First-principles data

crystal & case & method & remark & result \\
\hline
amorphous In-Ga-Zn oxide (In:Ga:Zn = 1:3:6) & O atom (bonded to 1 Ga and 2 Zn at 1.83 to 1.96 Å), defect-free, quenched sample 1 & LAK on r2SCAN geometries & such values missed their lab check; a learned potential made the glass & ¹⁷O C_Q 5.33 MHz \\
amorphous InGaZnO4 of low density (5.53 g/cm³) & O atom (bonded to 2 In, 1 Ga and 1 Zn; 2.61 Å from the defect) at interstitial H (charge -1; as a hydroxyl; nearest metals In at 2.5 Å, In at 2.7 Å, Ga at 2.9 Å, In at 3.0 Å and Ga at 3.0 Å) & LAK on r2SCAN geometries & such values missed their lab check; a learned potential made the glass; it may ionize in a larger cell; metals trap two of the electrons, and in HSE06 such forms are almost never as stable as charge +1; the sign means little, as η is near 1 & ¹⁷O C_Q 1.81 MHz \\
amorphous indium gallium zinc oxide with an atomic ratio of In:Ga:Zn = 1:1:2 & O atom (bonded to 2 In and 2 Zn; 2.59 Å from the defect) at an O vacancy holding one H (charge +1; as H on metal; the missing O was bonded to 2 In and 2 Zn; nearest metals Zn at 1.8 Å, In at 2.1 Å, In at 2.3 Å, Zn at 2.5 Å and In at 3.1 Å) & r²SCAN & such values missed their lab check; a learned potential made the glass & ¹⁷O C_Q 1.62 MHz; quadrupolar asymmetry 0.36 \\
amorphous indium gallium zinc oxide with an atomic ratio of In:Ga:Zn = 10:1:1 & O atom (bonded to 2 In and 1 Zn at 2.01 to 2.17 Å), no defects, quench #2 & r²SCAN & such values missed their lab check; a learned potential made the glass & ¹⁷O C_Q 3.21 MHz; quadrupolar asymmetry 0.61 \\
amorphous In-Ga oxide (In:Ga = 1:1) & O atom (bonded to 1 In and 2 Ga; 2.62 Å from the defect) at interstitial H (charge -1; as H on metal; nearest metals Ga at 1.7 Å, In at 2.0 Å, Ga at 3.3 Å, In at 3.3 Å and In at 3.4 Å) & LAK on r2SCAN geometries & such values missed their lab check; a learned potential made the glass; usually not the lowest form at this charge & ¹⁷O C_Q 6.10 MHz \\
amorphous indium gallium zinc oxide with an atomic ratio of In:Ga:Zn = 5:1:6 & O atom (bonded to 1 In and 3 Zn at 1.93 to 2.08 Å), no defects, quench #4 & r²SCAN & such values missed their lab check; a learned potential made the glass & ¹⁷O C_Q -2.66 MHz; quadrupolar asymmetry 0.88 \\
amorphous form of In$_{2}$O$_{3}$ & O atom (bonded to 3 In at 2.02 to 2.19 Å), no defects, quench #3 & HSE06 on r2SCAN geometries & such values missed their lab check; a learned potential made the glass & ¹⁷O C_Q 5.44 MHz \\
amorphous indium gallium zinc oxide with an atomic ratio of In:Ga:Zn = 5:1:3 & O atom (bonded to 2 In and 1 Ga at 1.83 to 2.15 Å), no defects, quench #3 & HSE06 on r2SCAN geometries & such values missed their lab check; a learned potential made the glass & ¹⁷O C_Q 4.42 MHz \\
amorphous indium gallium zinc oxide with an atomic ratio of In:Ga:Zn = 2:1:1 & O atom (bonded to 3 In and 1 Ga; 2.43 Å from the defect) at an O vacancy (charge +2; the missing O was bonded to 2 In, 1 Ga and 1 Zn; nearest metals Zn at 2.2 Å, Ga at 2.4 Å, In at 2.4 Å, In at 2.6 Å and Zn at 3.5 Å) & r²SCAN & such values missed their lab check; a learned potential made the glass & ¹⁷O C_Q 4.34 MHz; quadrupolar asymmetry 0.45 \\
amorphous indium gallium zinc oxide with an atomic ratio of In:Ga:Zn = 2:2:1 & O atom (bonded to 3 In at 2.04 to 2.14 Å), no defects, quench #8 & LAK on r2SCAN geometries & such values missed their lab check; a learned potential made the glass & ¹⁷O C_Q 4.57 MHz \\
amorphous indium zinc oxide with an atomic In:Zn ratio of 1:1 & O atom (bonded to 1 In and 3 Zn; 3.56 Å from the defect) at an O vacancy (charge +2; the missing O was bonded to 1 In and 3 Zn; nearest metals Zn at 2.3 Å, Zn at 2.3 Å, Zn at 2.5 Å, In at 2.5 Å and Zn at 3.0 Å) & HSE06 on r2SCAN geometries & such values missed their lab check; a learned potential made the glass & ¹⁷O C_Q 2.19 MHz \\
amorphous Ga-Zn oxide (Ga:Zn = 1:5) & O atom (bonded to 1 Ga and 3 Zn; 2.83 Å from the defect) at an O vacancy (charge 0; the missing O was bonded to 1 Ga and 2 Zn; nearest metals Ga at 1.6 Å, Zn at 1.6 Å, Zn at 1.7 Å, Zn at 3.2 Å and Ga at 3.3 Å) & r²SCAN & such values missed their lab check; a learned potential made the glass & ¹⁷O C_Q -1.72 MHz; quadrupolar asymmetry 0.66 \\